Calculations on a titanium interstitial defect (Ti_i) in silicon-I (charge +1, spin 3/2, about Td symmetry, nucleus: Si with 4 Si at 2.35 to 2.36 Å, 5.95 Å from the atom with the most spin, mean of 12 alike) with DD-PBE0 on HSE06 geometries (remark: the isotropic part lacks core polarization) yield an isotropic part of the ²⁹Si hyperfine tensor of -2.93 MHz and a ²⁹Si anisotropic HFCC A_aniso (A∥ = A_iso + 2A_aniso) of -0.21 MHz.